DFT results

Crystal  Space group  Case  Theory  Remark  Result
trigonal Ga3BN2P2  P3m1  (11-20) surface, 8.3 Å film  WC  -  ionization potential (IP) 5.03 eV
monoclinic Ga2AuAgZrMg2  P2/m  -  LAK  -  R(589 nm) 44.03 %; 589 nm refractive index 3.114; 193 nm refractive index 0.932; extinction coefficient κ (λ = 193 nm) 1.917
trigonal ZrHf2Ba3O9  P-3m1  Cl incorporated on the O sublattice (next to 1 Hf and 1 Zr), 1 in 18  SevenNet-l3i5 (machine-learned potential)  -  energy of substitution 3.39 eV
ScOCl  -  Te incorporated on the Cl sublattice in a sheet, 1 in 8  PBEsol  doubtful  ionization potential (IP) 6.31 eV
orthorhombic CsC2N2I3  Pmmn  O incorporated on the N sublattice, 1 in 8  DD-RSH-CAM  doubtful  computed maximum bandgap in the neighbourhood of the Fermi energy 3.021 eV
Ta2MoAlN2  P21/m  W substituting for Ta (site 1 of 2), 1 in 8  rMS-RPBEl  doubtful: it includes the strain energy of another functional's geometry  energy of substitution 2.03 eV
double perovskite Sr2AlTaO6  Fm-3m  Zn substituting for Ta, 1 in 4  WC  doubtful  total spin magnetic moment of the cell 2.981 μB
monoclinic Ag3Au2Pd2  C2/m  (110) surface, 11.0 Å film  SCAN+rVV10  -  electron work function 4.93 eV
tetragonal SnGaZn2Pd4  P4/mmm  -  r2SCAN  -  near-Fermi-level density of states (DOS, window half-width ≈ 0.4 eV) 0.357 states/eV per atom
rhombohedral AlCoLa2O6  R-3  (11-20) surface, 5.4 Å film  HISS  -  net spin moment 0.40 μB per atom
monoclinic BiSbSSe2  Cm  -  rev-vdW-DF2  -  crystal density 6.362 g/cm³; mean nearest-neighbour distance 2.785 Å; a-axis length 19.08 Å; lattice parameter b 4.065 Å; cell parameter along the c axis 7.065 Å; β angle of the conventional unit cell 97.09 °
tetragonal HfCs2Br5I  I4mm  -  HSE06  -  ΔHf -1.83 eV atom⁻¹
WCo4NiSi9  R3m  neutral Si vacancy (site 2 of 9), 45-atom cell  AM05  -  near-Fermi-level density of states (DOS, window half-width ≈ 0.4 eV) 0.357 states/eV per atom
CuIn3As2Te2  P-4m2  -  r2SCAN  -  computed gap between the highest occupied and lowest unoccupied levels 0.000 eV
rhombohedral GaPt3Sc4  R-3m  neutral vacant Pt site (8-fold site), 32-atom cell  r2SCAN+SOC  -  near-Fermi-level density of states (DOS, window half-width ≈ 0.4 eV) 0.561 states/eV per atom
monoclinic VZrO4  C2/m  neutral Ar interstitial defect, 36-atom cell, from the pure elements  r2SCAN  -  ΔEf 1.14 eV
tetragonal AuNb  P4/mmm  (110) surface, 6.0 Å film  r2SCAN  -  surface energy σ 1.92 J m-2
trigonal InCuY  P31m  Zn incorporated on the Cu sublattice (next to 3 In and 6 Y), 1 in 9  HSE06  -  near-Fermi-level density of states (DOS, window half-width ≈ 0.4 eV) 0.414 states/eV per atom
hexagonal RhMg2  P-62m  -  r2SCAN  -  a-axis length 7.451 Å; cell parameter along the c axis 3.141 Å
tetragonal ordered Ba0.5Ca0.5Te2  P4/nbm  (100) surface, 6.9 Å film  PBEsol  -  surface energy σ 0.44 J m-2
monoclinic WTa4Se10  Cm  2D slab, 2 layers  r2SCAN+D3(BJ)  -  cleavage energy 0.48 J m-2
orthorhombic Zn2BeTe3  Imm2  -  HSE06  -  computed minimum vertical band gap 2.781 eV
Y2PdCuAl4  Amm2  (010) surface, 6.4 Å film  HSE06  -  electron work function 4.01 eV
cubic InAuNi4  F-43m  neutral vacant In site, 24-atom cell, from the pure elements  PET-OMat-S (machine-learned potential)  not the ground state  ΔEf 2.23 eV